Simulation summary

Calculations on HfO2 in P42/nmc (-2% biaxial strain in the (001) plane) with GGA-PBEsol yield a mean electronic dielectric constant ε_∞ of 4.978, a zero-frequency electronic refractive index (directional average) of 2.231 and a birefringence Δn (n_e − n_o) of -0.070. Measurements on unstrained HfO2 (phase not stated) find an electronic permittivity of 4 (refractive index squared) and a refractive index of 1.95 (infrared). With PET-MAD-S 1.6+D3(BJ) (machine-learned potential), we obtain for HfGeS3Se in P3m1 an enthalpy of formation of -1.01 eV per atom.